formula & space group & system & theory & result \\
\hline
GeTi5 & Cmmm, #65 & on the lattice of Ti5Sn & r2SCAN & lowest optical phonon at the zone centre (negative if imaginary) 136.6 cm⁻¹ \\
CrMoNi8 & P4/m & - & PET-OMat-S (machine-learned potential) & lowest optical phonon at the zone centre (negative if imaginary) 160.5 cm⁻¹ \\
As3GaIn3Sb & Pm, #6 & - & r2SCAN & lowest optical phonon at the zone centre (negative if imaginary) 36.13 cm⁻¹ \\
O4ScY & Cm, #8 & +1% biaxial strain in the (010) plane & PBEsol & lowest optical phonon at the zone centre (negative if imaginary) 161.6 cm⁻¹; mean electronic relative permittivity 4.581; long-wavelength refractive index (mean over directions) 2.140 \\